{"compound": "orthorhombic NbTi2Si6", "space_group": "C222", "method": "MACE-MPA-0 (machine-learned potential)", "enthalpy of formation [eV atom⁻¹]": -0.57}
{"compound": "hexagonal Na2LiSbO4", "space_group": "P-6m2", "system": "ε_biax = +0.5% in the (0001) plane", "method": "DFT-PBE", "V/N [A^3/atom]": 13.7}
{"compound": "trigonal GaAlNP", "space_group": "P3m1", "system": "uniaxial strain ε = +1.2% along [11-20]", "method": "DFT-PBEsol", "remark": "without LO-TO splitting", "ω_max(Γ) [1/cm]": 664}
{"compound": "hexagonal Pd2Si", "space_group": "P6_3/mmc", "system": "at 3 GPa", "method": "DFT-r2SCAN", "theoretical energy gap [eV]": 0.00, "experiment": "Pd2Si (P-62m) at ambient pressure: band gap 0 eV (a metal, no gap)"}
{"compound": "orthorhombic NdNiB2", "space_group": "Pnma", "method": "DFT-PBE", "remark": "4f levels left out", "theoretical E_CBM − E_VBM over the mesh k-points only (may exceed the true Eg, taken as 0 if below 0.1 eV) [eV]": 0.00}
{"compound": "monoclinic InAl5P6", "space_group": "Cm", "system": "uniaxial strain ε = -2% along [010]", "method": "GFN1-xTB (tight binding)", "strain energy per atom [meV atom⁻¹]": 2.685, "uniaxial normal stress (compression negative) [GPa]": -1.954}
{"compound": "orthorhombic NbZrGe2O8", "space_group": "Pmm2", "method": "DFT (LDA)", "theoretical energy gap [eV]": 0.00}
{"compound": "trigonal AuAg2In", "space_group": "P3m1", "system": "ε_biax = +2.4% in the (11-20) plane", "method": "DFT-PBE", "remark": "doubtful", "shortest In nearest-neighbour distance [Å]": 2.979}